Calculated properties

The point defect Nb_Ti in α-PbO2-type TiO2 (25% Nb doping) was studied in r²SCAN, where its total magnetization of the cell equals 1 μ_B and its max. atomic spin moment m_s equals 0.270 μ_B.
A thin film exposing the (111) face of PtIn2 (approximately 15 Å thick, with Al on the outermost In sites) was studied in GGA-PBE, where its work function φ equals 4.4 eV.
Within PBE+D3(BJ), a sheet of Hf2ZrS3Se3 (Cm) (1 layer) is found to have an average nearest-neighbour interatomic distance of 2.586 angstrom, a thickness t measured between outermost atomic centres of 3.229 angstrom, a unit-cell parameter a of 3.684 angstrom and a b of 19.11 angstrom.
The (11-20) surface of Ca2P (R-3m) (14.6 Å film) was studied in PET-MAD-S 1.6 (machine-learned potential), where its surface formation energy equals 0.8 J/m².